DFT results

rev-vdW-DF2 on r2SCAN+rVV10 geometries predicts that lone Ti atom on a substrate-free pristine hexagonal bilayer SiO2 membrane (remark: the same calculation in r2SCAN+rVV10 missed its lab check) has a maximum binding energy over all sites, relative to the free atom (positive = bound) of 0.31 eV and a saddle-point energy for passing through, measured from the free-atom limit of 0.19 eV.